Simulation summary

According to sX-LDA, alpha-GeSe (uniaxial strain ε = +1% along [010]) has a calculated band-gap energy of 1.18 eV. Experimentally, unstrained GeSe (orthorhombic, Pnma) has a band gap of 1.1 eV (indirect).